First-principles data

In-Ga-Zn oxide (amorphous, 2:1:1 metal atomic ratio), In atom (neighbours O at 2.12, 2.16, 2.20 and 2.27 Å; nearest metal Ga at 3.18 Å; 2.02 Å from the defect) with the most spin in its sphere at an O vacancy (charge +1; the missing O was bonded to 2 In and 1 Ga; nearest metals In at 2.0 Å, In at 2.1 Å, Ga at 2.8 Å, Zn at 3.7 Å and Ga at 3.8 Å) by LAK on r2SCAN geometries (remark: a learned potential made the glass; this form is never the stable one in HSE06) => s-orbital spin population in the atom's PAW sphere 0.140 electrons, atomic p spin population (PAW sphere) 0.095 electrons, d contribution to the atomic spin moment inside the PAW sphere -0.003 electrons
2,2,6,6-tetramethyl-3,5-heptanedione (enol) adsorbed on α-cristobalite SiO2(101) with 4.9 single silanols per nm², coverage 0.61 per nm², intact by r2SCAN+rVV10 => min. d(H···O), H-bond with surface O-H as the donor 1.68 Å, largest adsorption-induced change in C-O bond length 0.013 Å
amorphous InGaZnO4 of low density (5.53 g/cm³), O atom (bonded to 2 Ga and 1 Zn; 3.44 Å from the defect) at an O vacancy (charge +2; the missing O was bonded to 1 In, 1 Ga and 1 Zn; nearest metals Ga at 2.0 Å, Zn at 2.1 Å, In at 2.3 Å, Ga at 2.6 Å and Ga at 3.3 Å) by r²SCAN (remark: not checked against measurements; a learned potential made the glass; includes a lasting rearrangement of the glass; without the cell's charged background, about 0.2 eV higher per unit of positive charge; with the core hole its sign may differ) => initial-state O 1s binding energy relative to the average for oxygen in the defect-free film 0.25 eV, O 1s binding energy shift in the initial-state approximation, relative to the same atom without the defect -0.13 eV
zinc telluride (ZnTe) (F-43m, No. 216), intrinsic SF on (111), repeat distance 49 Å by HSE06 on r2SCAN geometries => calculated bandgap of the fault-free crystal 2.238 eV
monoclinic ZrO$_{2}$, diffusion of zirconium-site silicon via zirconium vacancies, path: the lowest for long-range travel within one plane, charge -4 by r²SCAN (remark: a rival form or path lies close; it may have changed its form; not checked against measurements) => diffusion barrier at -2% equibiaxial strain in the (001) plane 4.176 eV
[W(OH)₅(H₂O)]− in water, distorted octahedral, triplet by ωB97M-V/SMD//B3LYP-D4 with no outer waters => intrinsic atomic orbital partial charge on tungsten 1.71 e, average OH ligand charge (IAO) -0.57 e, IAO charge on the water ligand 0.14 e, q$_{IAO}$(most positive H) 0.431 e, unpaired spin population on the W atom 1.84
amorphous HfO2 with 6.7 OH per nm², reaction O-H* + MoCl5 → O-MoCl4* + HCl at a full inhibitor layer of butylphosphonic acid (bound by BuPO3H2 + OH* → PC4H10O3* + H2O; 3.3 per nm²), less one molecule per cell,, 1.19 nm² cell by HSE06-D3(BJ)//r2SCAN+rVV10 (remark: not checked against measurements; from a constrained structure, not a true saddle; one patch of a glass that a learned potential made) => saddle-point energy relative to the isolated reactants -1.07 eV, activation energy E$_{a}$ referenced to the adsorbed state 0.46 eV, transition-state energy difference between the inhibited and uninhibited surfaces (inhibited − uninhibited, each at its best site) 1.29 eV
the gas-phase reaction GaHI2 → GaI2 + H by a collision-limit estimate on ωB97M-V//PBE0-D3(BJ) (remark: not checked against measurements) => common logarithm of an upper bound on the high-pressure-limit rate constant in s⁻¹ at 200 °C -16.4, common logarithm of an upper bound on the high-pressure-limit rate constant in s⁻¹ at 300 °C -10.6, common logarithm of an upper bound on the high-pressure-limit rate constant in s⁻¹ at 400 °C -6.6
In-substituted wurtzite AlN (8.33% cation-site substitution), (0001) epitaxial film, 0% biaxial strain, alloy modeled by one Al$_{44}$In$_{4}$N$_{48}$ SQS by DFT-LDA (remark: not checked against measurements) => a lattice parameter 3.121 Å, cell length c 5.008 Å
the aqueous oxidation of the Ge-Si bond of GeF3-SiH3 (a cluster model of SiGe) by peracetic acid, 3 further explicit waters, etchant at 1 mol/L, an alternative to the lowest path found, multistep oxidation by ωB97M-V/C-PCM//B3LYP-D4 (remark: this method missed its lab check; rough, as a constrained structure stands in for a saddle; ωB97M-V's barriers for Ge and SiGe are far above those from measured etch rates) => ΔG‡(25 °C, largest rise from reactants or any earlier minimum) 80.1 kJ mol⁻¹
In$_{2}$O$_{3}$ in the amorphous state, O atom (bonded to 3 In; 3.22 Å from the defect) at an O vacancy (charge +2; the missing O was bonded to 3 In; nearest metals In at 2.2 Å, In at 2.6 Å, In at 2.7 Å, In at 3.4 Å and In at 3.7 Å) by HSE06 on r2SCAN geometries (remark: such values missed their lab check; a learned potential made the glass; includes a lasting rearrangement of the glass) => ¹⁷O NMR quadrupolar coupling parameter C_Q 5.49 MHz
gas-phase reaction TeMe(SMe) → TeMe + SMe by a collision-limit estimate on r2SCAN-D4//PBE0-D3(BJ) (remark: not checked against measurements; spin-orbit coupling is treated only roughly) => common logarithm of an upper bound on the high-pressure-limit rate constant in s⁻¹ at 200 °C -5.1, common logarithm of an upper bound on the high-pressure-limit rate constant in s⁻¹ at 300 °C -1.2, common logarithm of an upper bound on the high-pressure-limit rate constant in s⁻¹ at 400 °C 1.6
InP (P63mc), extrinsic stacking fault on (0001), repeated every 51 Å by HSE06 on r2SCAN geometries (remark: a shift away from the gap comes only from the repetition) => calculated band gap reduction 0.020 eV, valence-band offset relative to the perfect crystal (positive when the edge is higher) -0.005 eV, conduction band offset relative to the perfect crystal (positive upward) -0.025 eV
atomic H adsorbed on Si(111), with one H on each top Si atom, 0.87 adsorbates per nm² by RPBE-D3//r2SCAN+rVV10 (remark: not checked against measurements; at best metastable, as a reacted form is lower in r2SCAN+rVV10; a bond of the surface opens) => electronic adsorption energy ΔE$_{ads}$, exothermic negative -0.81 eV, adsorption energy E$_{ads}$, with ½ E(H$_{2}$) as the adsorbate reference 1.48 eV
zinc-blende GeSi (F-43m), Br on Ge's site, ordered model, charge +1 by r²SCAN (remark: rough, as its electronic state depends on the k-points; rough, as an atom is too loosely held to be harmonic) => smallest eigenvalue of the on-site force-constant matrix of Br 1.2 eV/Å², on-site force constant of Br along the intermediate principal axis 1.2 eV/Å², on-site force constant of Br along the stiffest direction 1.7 eV/Å²
Al substituting for Ru at the coincidence interface of RuAl(110) with Ti(0001), one antisite atom per 1.26 nm², matched at 10:18 surface cells, rotated by 5.3°, Ti strained by -2.2% and -4.2% by GGA-PBEsol (remark: the same calculation in r2SCAN missed its lab check; an idealized interface, with no sites tried inside the Ti; a lower structure may exist; a lower, rearranged form isn't counted; the conductor would break within itself first) => change in work of separation per antisite atom from the Rice–Wang model, antisite on the RuAl fracture surface, negative for embrittlement -1.33 eV